DFT results

[DFT-r2SCAN] trigonal Mg-Pt compound Mg3Pt2 (space group P-3m1, trigonal): plasma energy = 5.79 eV, root-mean-square Fermi velocity = 8.00 ×10⁵ m/s, figure of merit ρ0λ = 12.4 ×10⁻¹⁶ Ω m², lowest plasma frequency ωp = 5.38 eV, largest principal plasma frequency = 5.99 eV, ρλ product along the best axis = 12.0 ×10⁻¹⁶ Ω m²
[DFT-r2SCAN] tetragonal Co-Ni-Pd compound CoNi4Pd3 (space group I4/mmm, tetragonal): plasma energy = 5.53 eV, root-mean-square Fermi velocity = 3.75 ×10⁵ m/s, figure of merit ρ0λ = 7.99 ×10⁻¹⁶ Ω m², lowest plasma frequency ωp = 5.31 eV, largest principal plasma frequency = 5.64 eV, ρλ product along the best axis = 7.42 ×10⁻¹⁶ Ω m²
[r²SCAN+rVV10] AuBi (space group Fm-3m): plasma energy = 9.70 eV, root-mean-square Fermi velocity = 13.9 ×10⁵ m/s, figure of merit ρ0λ = 7.45 ×10⁻¹⁶ Ω m²
[r²SCAN+U] monoclinic calcium manganese aluminum oxide Ca2MnAlO6 (space group P2_1/c, monoclinic): plasma energy = 2.04 eV, root-mean-square Fermi velocity = 2.37 ×10⁵ m/s, figure of merit ρ0λ = 29.4 ×10⁻¹⁶ Ω m², lowest plasma frequency ωp = 2.01 eV, largest principal plasma frequency = 2.08 eV, ρλ product along the best axis = 27.9 ×10⁻¹⁶ Ω m²
[DFT-r2SCAN] AuHf4S8 (space group F-43m): plasma energy = 2.43 eV, root-mean-square Fermi velocity = 4.30 ×10⁵ m/s, figure of merit ρ0λ = 36.6 ×10⁻¹⁶ Ω m²
[DFT-r2SCAN] Cu5Au5In2 (space group C2/m): plasma energy = 7.08 eV, root-mean-square Fermi velocity = 10.3 ×10⁵ m/s, figure of merit ρ0λ = 10.4 ×10⁻¹⁶ Ω m², lowest plasma frequency ωp = 6.82 eV, largest principal plasma frequency = 7.38 eV, ρλ product along the best axis = 9.81 ×10⁻¹⁶ Ω m²
[DFT-r2SCAN] orthorhombic Sc-Hf-Ga compound ScHfGa4 (space group Immm, orthorhombic): plasma energy = 4.63 eV, root-mean-square Fermi velocity = 7.21 ×10⁵ m/s, figure of merit ρ0λ = 17.3 ×10⁻¹⁶ Ω m², lowest plasma frequency ωp = 3.37 eV, largest principal plasma frequency = 6.41 eV, ρλ product along the best axis = 9.34 ×10⁻¹⁶ Ω m²
[DFT-r2SCAN] triclinic La-Ir-Pt compound La8Ir3Pt2 (space group P-1, triclinic): plasma energy = 1.98 eV, root-mean-square Fermi velocity = 2.45 ×10⁵ m/s, figure of merit ρ0λ = 33.1 ×10⁻¹⁶ Ω m², lowest plasma frequency ωp = 1.87 eV, largest principal plasma frequency = 2.03 eV, ρλ product along the best axis = 30.4 ×10⁻¹⁶ Ω m²
[DFT-r2SCAN] Sc8BiSb5 (space group I-4): plasma energy = 0.99 eV, root-mean-square Fermi velocity = 1.87 ×10⁵ m/s, figure of merit ρ0λ = 100 ×10⁻¹⁶ Ω m², lowest plasma frequency ωp = 0.99 eV, largest principal plasma frequency = 1.00 eV, ρλ product along the best axis = 99.1 ×10⁻¹⁶ Ω m²
[DFT-r2SCAN] monoclinic Mn-Cu-Ga compound MnCu8Ga2 (space group C2/m, monoclinic): plasma energy = 5.08 eV, root-mean-square Fermi velocity = 6.59 ×10⁵ m/s, figure of merit ρ0λ = 13.5 ×10⁻¹⁶ Ω m², lowest plasma frequency ωp = 4.22 eV, largest principal plasma frequency = 5.84 eV, ρλ product along the best axis = 10.7 ×10⁻¹⁶ Ω m²
[DFT-r2SCAN] cubic nickel palladium sulfide Ni2PdS4 (space group Fd-3m, cubic): plasma energy = 3.01 eV, root-mean-square Fermi velocity = 3.50 ×10⁵ m/s, figure of merit ρ0λ = 20.3 ×10⁻¹⁶ Ω m², transport spin polarisation = 31 %
[DFT-r2SCAN] cubic Nb-Ni-Sn compound NbNiSn (space group F-43m, cubic): plasma energy = 3.48 eV, root-mean-square Fermi velocity = 2.65 ×10⁵ m/s, figure of merit ρ0λ = 11.4 ×10⁻¹⁶ Ω m²